Computed values

According to r2SCAN+rVV10, C42H30N2O2 (P-1, triclinic) has an avg. Bader vol. (C) of 11.0 Å^3, an avg. Bader vol. (H) of 6.0 Å^3, an avg. Bader vol. (O) of 15.1 Å^3 and an avg. Bader vol. (N) of 12.4 Å^3.
At the DFT-r2SCAN level, Sr2(PO4)Cl (Pbcm) shows an avg. Bader vol. (Sr) of 17.1 Å^3, an avg. Bader vol. (P) of 2.8 Å^3, an avg. Bader vol. (O) of 16.1 Å^3 and an avg. Bader vol. (Cl) of 31.8 Å^3.
At the DFT-r2SCAN level, Mn3Fe3Si2 (R3m) shows an avg. Bader vol. (Mn) of 10.9 Å^3, an avg. Bader vol. (Fe) of 11.3 Å^3 and an avg. Bader vol. (Si) of 14.4 Å^3.
At the r2SCAN+rVV10 level, C5H5NICl (P-1, triclinic) shows an avg. Bader vol. (C) of 10.5 Å^3, an avg. Bader vol. (H) of 5.3 Å^3, an avg. Bader vol. (N) of 13.7 Å^3, an avg. Bader vol. (I) of 54.2 Å^3 and an avg. Bader vol. (Cl) of 30.8 Å^3.
According to DFT-r2SCAN, Sc5NiPt4 (P4/mmm, tetragonal) has an avg. Bader vol. (Sc) of 10.2 Å^3, an avg. Bader vol. (Ni) of 20.8 Å^3 and an avg. Bader vol. (Pt) of 25.3 Å^3.
At the DFT-r2SCAN level, Sr2NiAgAs4 (Amm2, orthorhombic) shows an avg. Bader vol. (Sr) of 18.9 Å^3, an avg. Bader vol. (Ni) of 14.3 Å^3, an avg. Bader vol. (Ag) of 20.5 Å^3 and an avg. Bader vol. (As) of 25.5 Å^3.
According to DFT-r2SCAN, Ti3RhGe2 (Immm, orthorhombic) has an avg. Bader vol. (Ti) of 10.9 Å^3, an avg. Bader vol. (Rh) of 19.3 Å^3 and an avg. Bader vol. (Ge) of 21.1 Å^3.
At the r2SCAN+rVV10 level, C12H14N2O4S (Pc, monoclinic) shows an avg. Bader vol. (C) of 8.9 Å^3, an avg. Bader vol. (H) of 5.7 Å^3, an avg. Bader vol. (O) of 16.3 Å^3, an avg. Bader vol. (N) of 12.8 Å^3 and an avg. Bader vol. (S) of 30.2 Å^3.
According to r2SCAN+rVV10, C13H20O4 (C2, monoclinic) has an avg. Bader vol. (C) of 7.7 Å^3, an avg. Bader vol. (H) of 7.1 Å^3 and an avg. Bader vol. (O) of 16.2 Å^3.
At the DFT-r2SCAN level, PtAg (Pmmn, orthorhombic) shows an avg. Bader vol. (Pt) of 17.5 Å^3 and an avg. Bader vol. (Ag) of 14.9 Å^3.
According to r2SCAN+rVV10, Sr3Ag2As4 (C2/m) has an avg. Bader vol. (Sr) of 19.5 Å^3, an avg. Bader vol. (Ag) of 23.7 Å^3 and an avg. Bader vol. (As) of 29.8 Å^3.
At the r2SCAN+rVV10 level, C17H12N2O (P-1) shows an avg. Bader vol. (C) of 10.5 Å^3, an avg. Bader vol. (H) of 6.4 Å^3, an avg. Bader vol. (O) of 13.3 Å^3 and an avg. Bader vol. (N) of 22.0 Å^3.
According to DFT-r2SCAN, YAu4 (I4/m) has an avg. Bader vol. (Y) of 13.4 Å^3 and an avg. Bader vol. (Au) of 20.6 Å^3.
At the DFT-r2SCAN level, V2Fe3Si (P63/mmc, hexagonal) shows an avg. Bader vol. (V) of 10.7 Å^3, an avg. Bader vol. (Fe) of 12.4 Å^3 and an avg. Bader vol. (Si) of 14.0 Å^3.
According to DFT-r2SCAN, Hf3Zr3ZnBi2 (P-62m, hexagonal) has an avg. Bader vol. (Hf) of 19.3 Å^3, an avg. Bader vol. (Zr) of 18.9 Å^3, an avg. Bader vol. (Zn) of 21.3 Å^3 and an avg. Bader vol. (Bi) of 32.3 Å^3.
At the DFT-r2SCAN level, Y2InSn (Amm2, orthorhombic) shows an avg. Bader vol. (Y) of 18.7 Å^3, an avg. Bader vol. (In) of 35.8 Å^3 and an avg. Bader vol. (Sn) of 38.4 Å^3.
At the DFT-r2SCAN level, SrCa3Hf4O12 (Pm) shows an avg. Bader vol. (Sr) of 15.6 Å^3, an avg. Bader vol. (Ca) of 11.9 Å^3, an avg. Bader vol. (Hf) of 9.8 Å^3 and an avg. Bader vol. (O) of 14.0 Å^3.
At the r2SCAN+rVV10 level, CsNaPaBr6 (P-31c) shows an avg. Bader vol. (Cs) of 40.1 Å^3, an avg. Bader vol. (Na) of 9.5 Å^3, an avg. Bader vol. (Pa) of 20.8 Å^3 and an avg. Bader vol. (Br) of 43.6 Å^3.
At the DFT-r2SCAN level, LaYIr2P2O2 (P4mm, tetragonal) shows an avg. Bader vol. (La) of 18.8 Å^3, an avg. Bader vol. (Y) of 13.4 Å^3, an avg. Bader vol. (Ir) of 18.8 Å^3, an avg. Bader vol. (P) of 18.0 Å^3 and an avg. Bader vol. (O) of 13.0 Å^3.
At the r2SCAN+rVV10 level, Hf(BH4)4 (P-43m, cubic) shows an avg. Bader vol. (Hf) of 11.0 Å^3, an avg. Bader vol. (B) of 4.0 Å^3 and an avg. Bader vol. (H) of 10.1 Å^3.
At the r2SCAN+rVV10 level, Cs4Au6S5 (P31m, trigonal) shows an avg. Bader vol. (Cs) of 36.9 Å^3, an avg. Bader vol. (Au) of 30.4 Å^3 and an avg. Bader vol. (S) of 28.4 Å^3.
At the DFT-r2SCAN level, LiAgS4O14 (P-1) shows an avg. Bader vol. (Li) of 3.2 Å^3, an avg. Bader vol. (Ag) of 17.1 Å^3, an avg. Bader vol. (S) of 3.9 Å^3 and an avg. Bader vol. (O) of 16.4 Å^3.
According to DFT-r2SCAN, La10Si8O3 (P6/mmm, hexagonal) has an avg. Bader vol. (La) of 22.8 Å^3, an avg. Bader vol. (Si) of 27.4 Å^3 and an avg. Bader vol. (O) of 14.1 Å^3.
At the DFT-r2SCAN level, BaCa2Pd2 (C2/m, monoclinic) shows an avg. Bader vol. (Ba) of 33.2 Å^3, an avg. Bader vol. (Ca) of 23.3 Å^3 and an avg. Bader vol. (Pd) of 37.6 Å^3.
According to DFT-r2SCAN, Nd2Cu2Cd (Cmmm, orthorhombic) has an avg. Bader vol. (Nd) of 22.1 Å^3, an avg. Bader vol. (Cu) of 19.7 Å^3 and an avg. Bader vol. (Cd) of 31.0 Å^3.
According to DFT-r2SCAN, K2(OH)Cl (P21/m) has an avg. Bader vol. (K) of 21.2 Å^3, an avg. Bader vol. (O) of 20.7 Å^3, an avg. Bader vol. (H) of 3.7 Å^3 and an avg. Bader vol. (Cl) of 37.7 Å^3.
According to r2SCAN+rVV10, PaNBr (R-3m, rhombohedral) has an avg. Bader vol. (Pa) of 18.8 Å^3, an avg. Bader vol. (N) of 13.0 Å^3 and an avg. Bader vol. (Br) of 33.9 Å^3.
At the DFT-r2SCAN level, Mo2PdPt3 (Pmm2) shows an avg. Bader vol. (Mo) of 12.8 Å^3, an avg. Bader vol. (Pd) of 14.7 Å^3 and an avg. Bader vol. (Pt) of 16.6 Å^3.
At the DFT-r2SCAN level, RuRh (P-3m1, trigonal) shows an avg. Bader vol. (Ru) of 13.3 Å^3 and an avg. Bader vol. (Rh) of 14.0 Å^3.
At the r2SCAN+rVV10 level, USn2Cl8 (C2/m, monoclinic) shows an avg. Bader vol. (U) of 19.0 Å^3, an avg. Bader vol. (Sn) of 23.9 Å^3 and an avg. Bader vol. (Cl) of 32.1 Å^3.
At the r2SCAN+U level, Ti2V(PO4)3 (R-3c, rhombohedral) shows an avg. Bader vol. (Ti) of 7.3 Å^3, an avg. Bader vol. (V) of 12.0 Å^3, an avg. Bader vol. (P) of 2.8 Å^3 and an avg. Bader vol. (O) of 15.3 Å^3.
According to DFT-r2SCAN, Sr2MgRh4As3 (P-4m2, tetragonal) has an avg. Bader vol. (Sr) of 17.2 Å^3, an avg. Bader vol. (Mg) of 6.0 Å^3, an avg. Bader vol. (Rh) of 21.6 Å^3 and an avg. Bader vol. (As) of 20.1 Å^3.